DFT results

rhombohedral LiMoO₂ (No. 166), temperature: 300, grain: 20
functional: Boltzmann equation in r²SCAN+U
average phonon linewidth-to-frequency ratio at 300 K from the Boltzmann transport equation with r2SCAN+U: 3.64 %
κC/(κP + κC) at T = 300 K (r2SCAN+U phonon BTE): 4.46 %

hexagonal NiCr₂O₇ (No. 176), temperature: 300
functional: Boltzmann equation in r²SCAN+U
average phonon linewidth-to-frequency ratio at 300 K from the Boltzmann transport equation with r2SCAN+U: 4.18 %
κC/(κP + κC) at T = 300 K (r2SCAN+U phonon BTE): 14.06 %

WMo(BO3)2 (R-3), temperature: 300
functional: Boltzmann equation in r²SCAN+U
average phonon linewidth-to-frequency ratio at 300 K from the Boltzmann transport equation with r2SCAN+U: 0.60 %
κC/(κP + κC) at T = 300 K (r2SCAN+U phonon BTE): 1.00 %

trigonal CuBe₂CrO₄ (No. 164), temperature: 300
functional: Boltzmann equation in r²SCAN+U
average phonon linewidth-to-frequency ratio at 300 K from the Boltzmann transport equation with r2SCAN+U: 0.34 %
κC/(κP + κC) at T = 300 K (r2SCAN+U phonon BTE): 0.25 %

β-NiB₄O₇, temperature: 300
functional: Boltzmann equation in r²SCAN+U
average phonon linewidth-to-frequency ratio at 300 K from the Boltzmann transport equation with r2SCAN+U: 0.57 %
κC/(κP + κC) at T = 300 K (r2SCAN+U phonon BTE): 1.51 %

tetragonal CuO (No. 131), temperature: 300
functional: Boltzmann equation in r²SCAN+U
average phonon linewidth-to-frequency ratio at 300 K from the Boltzmann transport equation with r2SCAN+U: 0.79 %
κC/(κP + κC) at T = 300 K (r2SCAN+U phonon BTE): 0.61 %

tetragonal LiFe₂Ga₂RhO₈ (No. 96), temperature: 300, grain: 50
functional: Boltzmann equation in r²SCAN+U
average phonon linewidth-to-frequency ratio at 300 K from the Boltzmann transport equation with r2SCAN+U: 1.42 %
κC/(κP + κC) at T = 300 K (r2SCAN+U phonon BTE): 3.20 %

orthorhombic Ni₃O₄ (No. 65), temperature: 300
functional: Boltzmann equation in r²SCAN+U
average phonon linewidth-to-frequency ratio at 300 K from the Boltzmann transport equation with r2SCAN+U: 1.06 %
κC/(κP + κC) at T = 300 K (r2SCAN+U phonon BTE): 1.06 %

tetragonal TlCuO (No. 119), temperature: 300
functional: Boltzmann equation in r²SCAN+U
average phonon linewidth-to-frequency ratio at 300 K from the Boltzmann transport equation with r2SCAN+U: 8.93 %

rhombohedral NiPtO₃ (No. 161), temperature: 300
functional: Boltzmann equation in r²SCAN+U
average phonon linewidth-to-frequency ratio at 300 K from the Boltzmann transport equation with r2SCAN+U: 0.71 %
κC/(κP + κC) at T = 300 K (r2SCAN+U phonon BTE): 0.51 %

triclinic Cs₅NiO₂(O₂)₂ (No. 2), temperature: 300
functional: Boltzmann equation in r²SCAN+U
average phonon linewidth-to-frequency ratio at 300 K from the Boltzmann transport equation with r2SCAN+U: 8.15 %

orthorhombic CuPd₃O₄ (No. 58), temperature: 300
functional: Boltzmann equation in r²SCAN+U
average phonon linewidth-to-frequency ratio at 300 K from the Boltzmann transport equation with r2SCAN+U: 0.40 %
κC/(κP + κC) at T = 300 K (r2SCAN+U phonon BTE): 1.00 %

orthorhombic MgCoCrO₄ (No. 74), temperature: 300
functional: Boltzmann equation in r²SCAN+U
average phonon linewidth-to-frequency ratio at 300 K from the Boltzmann transport equation with r2SCAN+U: 0.45 %
κC/(κP + κC) at T = 300 K (r2SCAN+U phonon BTE): 0.72 %

tetragonal CuBeO₂ (No. 131), temperature: 300, grain: 20
functional: Boltzmann equation in r²SCAN+U
average phonon linewidth-to-frequency ratio at 300 K from the Boltzmann transport equation with r2SCAN+U: 0.47 %
κC/(κP + κC) at T = 300 K (r2SCAN+U phonon BTE): 0.44 %

tetragonal CdNiPtO₄ (No. 91), temperature: 300, grain: 50
functional: Boltzmann equation in r²SCAN+U
average phonon linewidth-to-frequency ratio at 300 K from the Boltzmann transport equation with r2SCAN+U: 0.94 %
κC/(κP + κC) at T = 300 K (r2SCAN+U phonon BTE): 1.86 %

triclinic Cu₅V₂O₈ (No. 2), temperature: 300
functional: Boltzmann equation in r²SCAN+U
average phonon linewidth-to-frequency ratio at 300 K from the Boltzmann transport equation with r2SCAN+U: 7.34 %
κC/(κP + κC) at T = 300 K (r2SCAN+U phonon BTE): 33.51 %

monoclinic Cu₃PdO₃ (No. 15), temperature: 300
functional: Boltzmann equation in r²SCAN+U
average phonon linewidth-to-frequency ratio at 300 K from the Boltzmann transport equation with r2SCAN+U: 0.92 %
κC/(κP + κC) at T = 300 K (r2SCAN+U phonon BTE): 1.71 %

rhombohedral Mg₄NiO₅ (No. 166), temperature: 300
functional: Boltzmann equation in r²SCAN+U
average phonon linewidth-to-frequency ratio at 300 K from the Boltzmann transport equation with r2SCAN+U: 0.86 %
κC/(κP + κC) at T = 300 K (r2SCAN+U phonon BTE): 2.52 %

rhombohedral CuCmO₂ (No. 166), temperature: 300, grain: 50
functional: Boltzmann equation in r²SCAN+U
average phonon linewidth-to-frequency ratio at 300 K from the Boltzmann transport equation with r2SCAN+U: 4.20 %
κC/(κP + κC) at T = 300 K (r2SCAN+U phonon BTE): 2.91 %

monoclinic MgFeV₄O₁₂ (No. 15), temperature: 300
functional: Boltzmann equation in r²SCAN+U
average phonon linewidth-to-frequency ratio at 300 K from the Boltzmann transport equation with r2SCAN+U: 5.69 %
κC/(κP + κC) at T = 300 K (r2SCAN+U phonon BTE): 44.97 %

cubic ZnNi₃O₄ (No. 221), temperature: 300, grain: 20
functional: Boltzmann equation in r²SCAN+U
average phonon linewidth-to-frequency ratio at 300 K from the Boltzmann transport equation with r2SCAN+U: 2.13 %
κC/(κP + κC) at T = 300 K (r2SCAN+U phonon BTE): 1.58 %

Ni2SiO4 (Fd-3m), temperature: 300
functional: Boltzmann equation in r²SCAN+U
average phonon linewidth-to-frequency ratio at 300 K from the Boltzmann transport equation with r2SCAN+U: 0.98 %
κC/(κP + κC) at T = 300 K (r2SCAN+U phonon BTE): 1.62 %

trigonal MnV₅Cl₁₂ (No. 164), temperature: 300
functional: Boltzmann equation in r²SCAN+U+rVV10
average phonon linewidth-to-frequency ratio at 300 K from the Boltzmann transport equation with r2SCAN+U: 1.20 %

FeAsO4 (Pbcn), temperature: 300
functional: Boltzmann equation in r²SCAN+U
average phonon linewidth-to-frequency ratio at 300 K from the Boltzmann transport equation with r2SCAN+U: 1.27 %
κC/(κP + κC) at T = 300 K (r2SCAN+U phonon BTE): 4.06 %

orthorhombic Cu₂SO₄ (No. 70), temperature: 300
functional: Boltzmann equation in r²SCAN+U
average phonon linewidth-to-frequency ratio at 300 K from the Boltzmann transport equation with r2SCAN+U: 19.2 %

tetragonal Mg₄VO₅ (No. 87), temperature: 300, grain: 20
functional: Boltzmann equation in r²SCAN+U
average phonon linewidth-to-frequency ratio at 300 K from the Boltzmann transport equation with r2SCAN+U: 0.67 %
κC/(κP + κC) at T = 300 K (r2SCAN+U phonon BTE): 1.65 %

spinel ZnFe2O4 (Fd-3m), temperature: 300
functional: Boltzmann equation in r²SCAN+U
average phonon linewidth-to-frequency ratio at 300 K from the Boltzmann transport equation with r2SCAN+U: 1.86 %
κC/(κP + κC) at T = 300 K (r2SCAN+U phonon BTE): 2.99 %

V2SiO4 (Fd-3m), temperature: 300
functional: Boltzmann equation in r²SCAN+U
average phonon linewidth-to-frequency ratio at 300 K from the Boltzmann transport equation with r2SCAN+U: 0.69 %
κC/(κP + κC) at T = 300 K (r2SCAN+U phonon BTE): 1.65 %

Mg7NiO8 (P4/mmm), temperature: 300, grain: 20
functional: Boltzmann equation in r²SCAN+U
average phonon linewidth-to-frequency ratio at 300 K from the Boltzmann transport equation with r2SCAN+U: 0.78 %

tetragonal Ni₂FeF₆ (No. 136), temperature: 300
functional: Boltzmann equation in r²SCAN+U
average phonon linewidth-to-frequency ratio at 300 K from the Boltzmann transport equation with r2SCAN+U: 1.66 %
κC/(κP + κC) at T = 300 K (r2SCAN+U phonon BTE): 5.27 %

Mg3MnO4 (Cmmm), temperature: 300
functional: Boltzmann equation in r²SCAN+U
average phonon linewidth-to-frequency ratio at 300 K from the Boltzmann transport equation with r2SCAN+U: 1.37 %
κC/(κP + κC) at T = 300 K (r2SCAN+U phonon BTE): 2.92 %

monoclinic Cs₅NiO₄ (No. 14), temperature: 300
functional: Boltzmann equation in r²SCAN+U
average phonon linewidth-to-frequency ratio at 300 K from the Boltzmann transport equation with r2SCAN+U: 7.63 %
κC/(κP + κC) at T = 300 K (r2SCAN+U phonon BTE): 59.14 %